## Y3PdCu2(101) surface (space group P4/mmm, tetragonal), 9.8 Å slab
DFT (PBEsol) results
work function: 3.49 eV

## Ti3Sn2N5 (space group C2/m)
hybrid DFT (HSE06) results
density of states within about 0.2 eV of the Fermi level: 0.256 states/eV per atom